Simulation summary

Crystal  Space group  Case  Theory  Remark  Result
CaAu2Se2  P-3m1  -  DFT (PBEsol)  -  volume per atom 23.4 Å^3/atom
ordered Cd0.5Zn0.5S  P-4m2  under 0.5 GPa  PBE0  -  calculated minimum vertical band gap 3.147 eV
GaAl2B2Sb5  R3m  -  DFT (PBEsol)  without LO-TO splitting  highest optical phonon frequency at Γ 564 1/cm
KRb2TlCl6  R-3  -  hybrid DFT (HSE06)  -  formation energy -1.59 eV per atom
SrCaAuSb  F-43m  uniaxial strain ∥ [100]: -0.75%  r²SCAN+rVV10  -  strain energy 0.295 meV per atom; tension-positive uniaxial stress -0.407 GPa
Ag5Zn  P-6m2  -  DFT (PBEsol)  -  volume per atom 16.2 Å^3/atom
Ba2OsBiO6  R-3  -  r²SCAN+rVV10  not the ground state  formation energy -2.11 eV per atom
PtIrNi2Al4  Pmm2  -  DFT (r2SCAN)  -  ρ 9.867 g/cc; average nearest-neighbour interatomic distance 2.496 Å; a-axis length 2.932 Å; length of lattice vector b 4.201 Å; length of lattice vector c 8.371 Å; average distance from the Pt site to its 14 nearest neighbors 2.757 Å